When the band of the bend of OH bonded to Si (the lower in wavenumber of 2 such; 2 modes per cell) at the reacting site before the step Ta-O-H* + HfCl4 → Ta-O-HfCl3* + HCl (earlier: TaCl5 binds at O-H and loses Cl as HCl, then H2O replaces the grafted group's Cl with OH, releasing HCl (four times)) on hydroxylated α-cristobalite SiO2(101) (single silanols, 4.9 OH/nm²) (slab model with a cell area of 1.6 nm²) is calculated with r2SCAN+rVV10, the relative weight of the specified vibration in the band is 75 %.